| Formula | Method | Remark | Result |
|---|---|---|---|
| pseudomorphic V on Ta(110) | PBEsol | the same calculation in r2SCAN+rVV10 missed its lab check on wetting | energy per atom to add monolayer 1 from the unstrained bulk metal (negative if it wets) 0.25 eV; energy per atom to add monolayer 2 from the unstrained bulk metal 0.00 eV; energy per atom to add monolayer 3 from the unstrained bulk metal 0.13 eV; change in surface energy from the first monolayer, against the bulk metal 0.53 J/m²; energy per atom to bury the first monolayer under the substrate's top layer -0.11 eV |
| pseudomorphic W on bare TiN(100) | PBEsol | the same calculation in r2SCAN+rVV10 missed its lab check on wetting | energy per atom to add monolayer 1 from the unstrained bulk metal (negative if it wets) 2.07 eV; energy per atom to add monolayer 2 from the unstrained bulk metal -0.08 eV; energy per atom to add monolayer 3 from the unstrained bulk metal 0.33 eV; change in surface energy from the first monolayer, against the bulk metal 3.72 J/m²; binding energy per atom of the first monolayer against free atoms (positive if bound) 7.07 eV |
| pseudomorphic Ti on Rh(100) | PBEsol | the same calculation in r2SCAN+rVV10 missed its lab check on wetting | energy per atom to add monolayer 1 from the unstrained bulk metal (negative if it wets) -0.75 eV; energy per atom to add monolayer 2 from the unstrained bulk metal -0.05 eV; energy per atom to add monolayer 3 from the unstrained bulk metal 0.04 eV; change in surface energy from the first monolayer, against the bulk metal -1.69 J/m²; binding energy per atom of the first monolayer against free atoms (positive if bound) 6.58 eV; energy per atom to bury the first monolayer under the substrate's top layer -0.94 eV |
| pseudomorphic osmium on iron (110) | PBEsol | the same calculation in r2SCAN+rVV10 missed its lab check on wetting; a layer relaxed to another structure in this method | energy per atom to add monolayer 1 from the unstrained bulk metal (negative if it wets) 0.82 eV; energy per atom to add monolayer 2 from the unstrained bulk metal 1.42 eV; energy per atom to add monolayer 3 from the unstrained bulk metal 1.18 eV; change in surface energy from the first monolayer, against the bulk metal 2.39 J/m²; binding energy per atom of the first monolayer against free atoms (positive if bound) 8.64 eV; energy per atom to bury the first monolayer under the substrate's top layer 0.34 eV |
| coherent epitaxial Ir layer on a one-monolayer-thick WSe2 sheet | PBEsol | the same calculation in r2SCAN+rVV10 missed its lab check on wetting | energy per atom to add monolayer 1 from the unstrained bulk metal (negative if it wets) 3.87 eV; energy per atom to add monolayer 2 from the unstrained bulk metal 0.69 eV; energy per atom to add monolayer 3 from the unstrained bulk metal 0.88 eV; change in surface energy from the first monolayer, against the bulk metal 6.69 J/m²; binding energy per atom of the first monolayer against free atoms (positive if bound) 4.51 eV |
| pseudomorphic copper on vanadium (110) | rev-vdW-DF2 | the same calculation in r2SCAN+rVV10 missed its lab check on wetting | energy per atom to add monolayer 1 from the unstrained bulk metal (negative if it wets) -0.28 eV; energy per atom to add monolayer 2 from the unstrained bulk metal -0.02 eV; energy per atom to add monolayer 3 from the unstrained bulk metal 0.08 eV; change in surface energy from the first monolayer, against the bulk metal -0.72 J/m²; binding energy per atom of the first monolayer against free atoms (positive if bound) 3.88 eV; energy per atom to bury the first monolayer under the substrate's top layer 0.79 eV |
| pseudomorphic Ni on monolayer h-BN | PBEsol | the same calculation in r2SCAN+rVV10 missed its lab check on wetting | energy per atom to add monolayer 1 from the unstrained bulk metal (negative if it wets) 1.57 eV; energy per atom to add monolayer 2 from the unstrained bulk metal -0.26 eV; energy per atom to add monolayer 3 from the unstrained bulk metal 0.03 eV; change in surface energy from the first monolayer, against the bulk metal 4.65 J/m²; binding energy per atom of the first monolayer against free atoms (positive if bound) 3.89 eV |
| pseudomorphic vanadium on osmium (0001) | rev-vdW-DF2 | the same calculation in r2SCAN+rVV10 missed its lab check on wetting | energy per atom to add monolayer 1 from the unstrained bulk metal (negative if it wets) -0.04 eV; energy per atom to add monolayer 2 from the unstrained bulk metal -0.15 eV; energy per atom to add monolayer 3 from the unstrained bulk metal 0.09 eV; change in surface energy from the first monolayer, against the bulk metal -0.11 J/m²; energy per atom to bury the first monolayer under the substrate's top layer -0.43 eV |